Simulation summary

Formula & System & Theory & Remark & Result \\
\hline
the aqueous oxidation of the Si-H bond of Si(GeH3)(OH)2-H (a cluster model of SiGe) by H2O2 & 3 further explicit waters, etchant at 1 mol/L, multistep oxidation & ωB97M-V/C-PCM//B3LYP-D4 & this method missed its lab check; in ωB97M-V/SMD it lies below a neighboring minimum, so is no barrier from that side & first transition-state free energy with respect to infinitely separated reactants (silicon–oxygen bond formation and hydrogen transfer, 25 °C) 69.8 kJ mol⁻¹ \\
non-crystalline In-Ga oxide of metal composition In:Ga = 1:2 & Ga atom (neighbours O at 1.87, 1.88 and 1.92 Å; H at 1.54 Å; nearest metal In at 2.93 Å; 1.54 Å from the defect) at an O vacancy holding two H (charge 0; as two H on metals; the missing O was bonded to 1 In and 2 Ga; nearest metals Ga at 1.9 Å, In at 2.4 Å, In at 3.1 Å, Ga at 3.3 Å and Ga at 3.4 Å) & HSE06 on r2SCAN geometries & such values missed their lab check; a learned potential made the glass; includes a lasting rearrangement of the glass & gallium-71 quadrupolar coupling C_Q -34.2 MHz; quadrupolar asymmetry 0.46 \\
surface reaction COH_ads → CO_ads + H_ads on single-crystal Ru(10-15) & - & r2SCAN+rVV10//rev-vdW-DF2 & the same calculation in rev-vdW-DF2 missed its lab check & forward activation barrier from the adsorbed reactant 0.42 eV \\
reaction of SiHCl₃ with HCl to form SiCl₄ and H₂ in the gas phase & - & transition-state theory with Eckart tunneling on r2SCAN-D4//ωB97X-D3(BJ) & the same calculation in ωB97M-V missed its lab check on rates & log10 of the bimolecular rate constant in cm³/(molecule·s) at 100 °C (high-pressure limit) -34.8; log10 of the bimolecular rate constant in cm³/(molecule·s) at 200 °C (high-pressure limit) -30.2; log10 of the bimolecular rate constant in cm³/(molecule·s) at 300 °C (high-pressure limit) -27.2; log10 of the bimolecular rate constant in cm³/(molecule·s) at 400 °C (high-pressure limit) -25.0 \\
a-Al₂O₃ functionalized with OH at 7.2 groups/nm² & Si atom (bonded to 3 Cl and Si) of intact adsorbed Si2Cl6, adsorbed at a surface density of 0.90 × 10¹⁴ per cm² & r2SCAN ΔSCF on r2SCAN+rVV10 geometries & not checked against measurements; one small patch, and a learned potential made the glass; the surface is metastable, as it has a lower form; a bond of the surface opens & Si 2p3/2 BE shift (reference: Si attached to Si and 3 Cl in Si₂Cl₆ vapor) -1.57 eV; Si 2p3/2 chemical shift in the initial-state approximation, referenced to silicon bonded to 3 Cl and one Si in the free Si₂Cl₆ molecule -0.72 eV; final-state contribution to the Si 2p3/2 core-level shift relative to Si bonded to 3 Cl and Si in gas-phase Si₂Cl₆ -0.85 eV \\
rupture of the B–O bond of B(OH)₂-OSi(OH)₃ (a molecular model of borosilicate glass) by the NH₂O⁻ anion in water & 3 additional explicit water molecules, 1 M etchant, associative mechanism & ωB97M-V/SMD//B3LYP-D4 & this method missed its lab check; the change with temperature is unreliable & activation free energy at 80 °C (largest rise from the reactants or any earlier minimum) 45.3 kJ mol⁻¹; base-10 logarithm of the per-bond Eyring rate in s⁻¹ at 80 °C and an etchant concentration of 1 mol L⁻¹ 6.2 \\
gas-phase dissociation MgH(tBu)⁺ → Mg(tBu) + H⁺ & - & ωB97M-V//ωB97X-D3(BJ) & not checked against measurements & 0 K dissociation energy 9.13 eV \\
SiOCN (amorphous, 11 at% H, model formula Si₄₀O₄₀N₁₈C₁₀H₁₄) & reaction Si-O + HF → Si-F + H-O of one molecule with one Si-O bond, at one 1.63 Å bond picked as typical, with the attacked Si bonded to 2 O, 1 N and 1 C, and the leaving O to 2 Si at an angle of 126° to the bond, in the product & r2SCAN+rVV10 & the glass is a bond-switching model; the attacked bond doesn't fully break & net Bader charge of the silicon atom under attack 3.10 e; Bader charge on the leaving O atom -1.55 e; Bader charge on the F atom of the molecule -0.86 e; Bader effective charge of the H atom that undergoes transfer 0.69 e \\